First-principles data

AlSb (space group F-43m, #216), cadmium on the aluminum sublattice at the Sb-core 30° Shockley partial dislocation, Burgers vector 1/6⟨112⟩, line along ⟨110⟩, glide plane (111), core structure: glide set, with its core atoms paired along the line, one defect per 17.5 Å of line by HSE06 on r2SCAN geometries (remark: the same calculation in r2SCAN missed its lab check in Si; includes the potential of a charged line, which depends on the cell) -> binding energy to the dislocation (positive = attractive) at a Fermi level 0.14 eV above the VBM 0.45 eV, binding energy to the dislocation (positive = attractive) at a Fermi level 1.01 eV above the VBM 0.45 eV
Si (space group Fd-3m, #227), Re_Si at a 60-degree perfect dislocation, Burgers vector 1/2⟨110⟩, line along ⟨110⟩, glide plane (111), core structure: glide set, with a 5/7 ring and its core atoms paired along the line, one defect per 15.4 Å of line by HSE06 on r2SCAN geometries (remark: the same calculation in r2SCAN missed its lab check) -> binding energy to the dislocation (positive = attractive) at a Fermi level 0.23 eV above the VBM 1.16 eV, binding energy to the dislocation (positive = attractive) at a Fermi level 0.73 eV above the VBM 1.17 eV
CdTe (space group F-43m, #216), Na_Cd substitutional defect at a 30° Shockley partial with Cd core, Burgers vector 1/6⟨112⟩, line along ⟨110⟩, glide plane (111), core structure: glide set, unreconstructed, one defect per 18.5 Å of line by dielectric-dependent r2SCAN hybrid on r2SCAN geometries (remark: the same calculation in r2SCAN missed its lab check in Si; includes the potential of a charged line, which depends on the cell) -> binding energy to the dislocation in charge state -1 (positive = attractive) 0.67 eV
AlN (space group P63mc), interstitial Be at the threading screw (c-type) dislocation, Burgers vector [0001], line along [0001], lowest core structure found, one defect per 10.0 Å of line by r2SCAN meta-GGA (remark: this method missed its lab check in Si; the core shifts or is rebuilt, so it depends on the defects' spacing) -> binding energy to the dislocation (positive = attractive) for a mid-gap Fermi level, charge state 0 at the core and +2 in the bulk 5.45 eV, binding energy to the dislocation in charge state +2 (positive = attractive) 3.96 eV, binding energy to the dislocation in charge state +1 (positive = attractive) 5.32 eV, binding energy to the dislocation in charge state 0 (positive = attractive) 7.43 eV
GaAs (space group F-43m, #216), P substituting for As at the As-core Lomer edge dislocation, Burgers vector 1/2⟨110⟩, line along ⟨110⟩, glide plane (001), core structure: 5/7 ring, one defect per 16.0 Å of line by r2SCAN meta-GGA (remark: this method missed its lab check in Si; the clean dislocation would itself be charged; the crystal between the cell's cores is strongly sheared) -> binding energy to the dislocation in charge state 0 (positive = attractive) 0.30 eV
InP (space group F-43m, #216), indium vacancy in the phosphorus core of the 90° Shockley partial, Burgers vector 1/6⟨112⟩, line along ⟨110⟩, glide plane (111), core structure: glide set, with the double-period reconstruction, one defect per 16.7 Å of line by r2SCAN meta-GGA (remark: this method missed its lab check in Si; includes the potential of a charged line, which depends on the cell; a neighbour fills the vacancy at the core or in the bulk) -> binding energy to the dislocation (positive = attractive) at a Fermi level 0.49 eV above the VBM 1.51 eV, binding energy to the dislocation (positive = attractive) at a Fermi level 1.03 eV above the VBM 1.83 eV
SiC (space group F-43m, #216), Li_i at the C core of the Lomer edge dislocation, Burgers vector 1/2⟨110⟩, line along ⟨110⟩, glide plane (001), core structure: 5/7 ring, one defect per 12.3 Å of line by r2SCAN meta-GGA (remark: this method missed its lab check in Si; the crystal between the cell's cores is strongly sheared) -> binding energy to the dislocation (positive = attractive) at a Fermi level 0.34 eV above the VBM 1.50 eV, binding energy to the dislocation (positive = attractive) at a Fermi level 1.66 eV above the VBM 1.50 eV
Ge (space group Fd-3m), interstitial Na at the 90° Shockley partial, Burgers vector 1/6⟨112⟩, line along ⟨110⟩, glide plane (111), core structure: glide set, with the double-period reconstruction, one defect per 16.1 Å of line by HSE06 on r2SCAN geometries (remark: the same calculation in r2SCAN missed its lab check in Si; an electronic state is unsure) -> binding energy to the dislocation in charge state +1 (positive = attractive) 1.04 eV
AlAs (space group F-43m), interstitial H at the Al core of the 30° Shockley partial, Burgers vector 1/6⟨112⟩, line along ⟨110⟩, glide plane (111), core structure: glide set, with its core atoms paired along the line, one defect per 16.1 Å of line by dielectric-dependent r2SCAN hybrid on r2SCAN geometries (remark: the same calculation in r2SCAN missed its lab check in Si; includes the potential of a charged line, which depends on the cell) -> binding energy to the dislocation (positive = attractive) for a mid-gap Fermi level, charge state +1 at the core and -1 in the bulk 2.24 eV
GaN (space group P63mc, #186), N-site O at a full basal ⟨a⟩ screw dislocation, Burgers vector 1/3⟨11-20⟩, line along ⟨11-20⟩, core structure: shuffle set, in the middle of a six-membered ring, one defect per 12.7 Å of line by HSE06 on r2SCAN geometries (remark: the same calculation in r2SCAN missed its lab check in Si) -> binding energy to the dislocation in charge state +1 (positive = attractive) 0.66 eV
ZnO (space group P63mc, #186), H_i at the threading screw dislocation (b = c), Burgers vector [0001], line along [0001], lowest core structure found, one defect per 10.4 Å of line by r2SCAN meta-GGA (remark: this method missed its lab check in Si) -> binding energy to the dislocation in charge state +1 (positive = attractive) 1.58 eV
ZnS (space group F-43m), Cu on Zn's site at the perfect screw dislocation, Burgers vector 1/2⟨110⟩, line along ⟨110⟩, core structure: shuffle set, in the middle of a six-membered ring, one defect per 15.2 Å of line by HSE06 on r2SCAN geometries (remark: the same calculation in r2SCAN missed its lab check in Si) -> binding energy to the dislocation in charge state -1 (positive = attractive) 0.20 eV, binding energy to the dislocation in charge state 0 (positive = attractive) 0.53 eV
BAs (space group F-43m, #216), germanium on the boron sublattice at the As-core 30° Shockley partial dislocation, Burgers vector 1/6⟨112⟩, line along ⟨110⟩, glide plane (111), core structure: glide set, with its core atoms paired along the line, one defect per 13.5 Å of line by dielectric-dependent r2SCAN hybrid on r2SCAN geometries (remark: the same calculation in r2SCAN missed its lab check in Si; includes the potential of a charged line, which depends on the cell) -> binding energy to the dislocation (positive = attractive) for a mid-gap Fermi level, charge state -1 at the core and +1 in the bulk 0.83 eV
Ta (space group Im-3m, #229), substitutional Ga on the Ta site at the 1/2⟨111⟩ edge dislocation, Burgers vector 1/2⟨111⟩, line along ⟨112⟩, glide plane (110), one defect per 8.0 Å of line by DFT (PBEsol) (remark: the same calculation in r2SCAN missed its lab check) -> Eb to the dislocation, positive if attractive 0.63 eV
GaSb (space group F-43m, #216), interstitial H at the core of the 30° Shockley partial dislocation with Ga core atoms, Burgers vector 1/6⟨112⟩, line along ⟨110⟩, glide plane (111), core structure: glide set, with its core atoms paired along the line, one defect per 17.3 Å of line by dielectric-dependent r2SCAN hybrid on r2SCAN geometries (remark: the same calculation in r2SCAN missed its lab check in Si; includes the potential of a charged line, which depends on the cell; an electronic state is unsure) -> binding energy to the dislocation in charge state +1 (positive = attractive) 1.35 eV